Calculations on a two-dimensional structure of rhombohedral C (R-3m, rhombohedral) (1 layer) with vdW-DF-C09 yield a cleavage energy of 0.5 J/m2.

Calculations on tetragonal ordered PbS0.5Se0.5 (P4/nmm, tetragonal) with DFT (PBEsol) yield a formation energy of -0.5 eV/atom.

With DFT-LDA, we obtain for the orthorhombic CoPtSi2 (010) surface (Pmc21, orthorhombic) (11.8 Å film) a work function of 4.8 eV.

With PET-OMat-S (machine-learned potential), we obtain for a neutral S-on-Te antisite (S_Te) in orthorhombic Li3NbS2Te2 (Cmm2, orthorhombic) (32-atom cell, from the pure elements) a formation energy of -1.0 eV.

With DFT (r2SCAN), we obtain for the (10-11) surface of hcp Y (P63/mmc) (13.6 Å film) (remark: doubtful: it includes the strain energy of another functional's geometry) a surface energy of 1.1 J/m2.

Experiment gives INa (Fm-3m) an ionisation energy of 7.26 eV (photoelectric threshold). With PBE+D3(BJ), we obtain for the cubic INa (110) surface (Fm-3m, cubic) (11.3 Å film) an ionization energy of 5.5 eV.

With r2SCAN0, we obtain for the chalcopyrite AlCuSe2 (110) surface (I-42d, tetragonal) (6.0 Å film) an ionization energy of 6.8 eV.

Calculations on the cubic NiTi2 (111) surface (Fm-3m, cubic) (16.7 Å film) with DFT (PBEsol) yield a mean distance to the nearest neighbour of 2.483 Å, a distance between the film's outermost nuclei of 14.87 Å and a shortest distance between two atoms of 2.472 Å.